First-principles data

| formula | system | method | remark | average adsorption energy E_ads per H₂O molecule, referenced to the clean slab (negative if favourable) [eV] |
|---|---|---|---|---|
| substrate-free ZrO₂ film with a thickness of 8 cation layers, cut parallel to the (101) plane of the polar Pca21 crystal | polar axis c, with 1 H2O taken up on each face per 37 Å² cell | one-shot HSE06 on r2SCAN+rVV10 orbitals and geometries | the same calculation in r2SCAN+rVV10 missed its lab check; includes the effect of the field from its faces' net charge; the bare film is only metastable; it may have no barrier to the lower form; only metastable | -2.041 |